We ran r2SCAN+rVV10 on an orthorhombic (Pca2_1) HfO₂(001) ferroelectric capacitor with W(110) electrodes at zero bias (8 cation planes thick, bcc W strained to fit the film, abrupt single-domain model, polarization counted from cubic fluorite, with 1/2 O added for each outermost cation at its top interface, polarized toward the top interface, planes counted from the interface that the polarization points away from) (remark: not checked against measurements) and found that its out-of-plane polar cation-anion offset in cation plane 8 is 0.38 Å.
When an O atom (bonded to 1 In, 2 Ga and 1 Zn; 3.38 Å from the defect) at interstitial H (charge +1; as a hydroxyl; nearest metals Zn at 2.4 Å, Ga at 2.5 Å, Ga at 2.5 Å, In at 2.7 Å and In at 2.8 Å) in amorphous oxide with a metal composition of In:Ga:Zn = 1:4:1 is calculated with r2SCAN (remark: such values missed their lab check; a learned potential made the glass), the quadrupole coupling C_Q of ¹⁷O is 3.37 MHz and the field-gradient asymmetry η is 0.20.